Calculated properties

r2SCAN+rVV10+SOC run on SnCd4Se5 in I-4, biaxially strained by +2% in the (001) plane finished: energy relative to the unstrained cell = 1.966 meV/atom, mean in-plane stress, positive in tension = 0.511 GPa
r²SCAN run on ordered In0.75Al0.25P0.5As0.5 in Amm2, +0.5% uniaxial strain parallel to [001] finished: energy relative to the unstrained cell = 0.125 meV/atom, uniaxial stress, positive in tension = 0.313 GPa
MACE-MPA-0 (machine-learned potential) run on Mo2GaC MAX phase, biaxially strained by +1% in the (0001) plane finished: energy relative to the unstrained cell = 2.003 meV/atom, mean in-plane stress, positive in tension = 2.390 GPa
r2SCAN+D3(BJ)-ATM run on SrGa4O7 in C2/c, +1.5% uniaxial strain parallel to [010] finished: energy relative to the unstrained cell = 1.213 meV/atom, uniaxial stress, positive in tension = 1.854 GPa
MACE-MPA-0 (machine-learned potential) run on CsMg4PAs2 in P4/mmm, -2% biaxial strain in the (100) plane finished: energy relative to the unstrained cell = 3.275 meV/atom, mean in-plane stress, positive in tension = -0.989 GPa
DFT-LDA run on MgCN2 in P6_3/mmc, +2.25% shear deformation between [1-100] and [0001] finished: energy relative to the unstrained cell = 0.059 meV/atom, shear stress = 0.084 GPa
rigid-ion Morse (force field) run on ZnAl2O4 spinel in Fd-3m, -2.25% uniaxial strain along [110] finished: energy relative to the unstrained cell = 3.772 meV/atom, uniaxial stress, positive in tension = -5.841 GPa
GGA-PBEsol run on SrMg2N2 in P-3m1, -1.5% uniaxial strain parallel to [1-100] finished: energy relative to the unstrained cell = 1.815 meV/atom, uniaxial stress, positive in tension = -2.560 GPa